Computed values

## amorphous InGaZnO4 with a low mass density of 4.75 g cm⁻³, Zn atom (with a share of the trapped electrons; neighbours O at 1.85 and 2.05 Å; nearest metal In at 2.53 Å; 2.18 Å from the defect) at an O vacancy (charge 0; the missing O was bonded to 1 In and 2 Zn; nearest metals In at 2.0 Å, Zn at 2.2 Å, Zn at 2.6 Å, Ga at 3.1 Å and Ga at 3.3 Å)
r2SCAN ΔSCF results
remark: not checked against measurements; a learned potential made the glass; includes a lasting rearrangement of the glass
Zn 2p BE shift vs. mean Zn BE of the defect-free film: 0.39 eV